First-principles data

Crystal & Space group & Theory & Result \\
\hline
FeTiF8 & Pmn21 & r2SCAN+U+rVV10 & net moment 0.00 μB/atom \\
CsLuSe$_{2}$ & #194 & r2SCAN+rVV10 & energy to give off solid Se 3.93 eV per Se atom; mass that the first step gives off as Se 22.6 % \\